DFT results

[PBEsol on HSE06 geometries] w-aluminum nitride, zirconium substitutional on aluminum, charge 0, spin 1/2, about Cs symmetry, nucleus: Al with 4 N at 1.87 to 1.92 Å, 2.95 Å from the atom with the most spin, mean of 2 alike (remark: the isotropic part lacks core polarization): isotropic ²⁷Al hyperfine coupling a = 7.29 MHz, axial ²⁷Al hyperfine coupling b (A∥ = a + 2b) = -0.69 MHz
[DD-PBE0 on HSE06 geometries] theta-Al2O3 (C2/m), N on O's site next to a vacancy of Al, charge -2, spin 1, on the Al site with 4 O at a mean 1.77 Å and the O site with 3 Al at a mean 1.83 Å, about Cs symmetry, nucleus: Al with 5 O at 1.84 to 2.09 Å and 1 N at 1.93 Å, 1.93 Å from the atom with the most spin, mean of 2 alike (remark: the isotropic part lacks core polarization): isotropic ²⁷Al hyperfine coupling a = -11.1 MHz, axial ²⁷Al hyperfine coupling b (A∥ = a + 2b) = 2.64 MHz